{"compound": "Ga4As3P", "space_group": "Cm", "method": "PET-MAD-S 1.6 (machine-learned potential)", "volume [Å³ per atom]": 22.2}